a freestanding HfO2 membrane with (001) faces and 6 cation layers, derived from the polar oIII polymorph (Pca2_1) (polar axis: c, substitution: O → NH, number per face per cell: 2, cell area: 26 Å², face labels: by as-cut polarization) was studied in PBEsol on r²SCAN+rVV10 geometries (remark: not checked against measurements; the film left that phase as it relaxed, and what it became depends on the search; rough, as the bare film leaves this phase), where its ΔE per O → NH substitution vs. the bare slab (NH3 in, H2O out, negative if favorable) equals 0.941 eV.